{"compound": "non-crystalline InGaZnO4", "system": "O atom (bonded to 1 In, 1 Ga and 1 Zn; 3.47 Å from the defect) at interstitial H (charge -1; as a hydroxyl; nearest metals Zn at 2.4 Å, Zn at 2.6 Å, In at 2.8 Å, In at 2.8 Å and In at 2.9 Å)", "method": "DFT-r2SCAN", "remark": "such values missed their lab check; a learned potential made the glass; it may ionize in a larger cell; metals trap two of the electrons, and in HSE06 such forms are almost never as stable as charge +1", "¹⁷O quadrupolar coupling constant C_Q [MHz]": 5.20, "EFG tensor asymmetry": 0.89}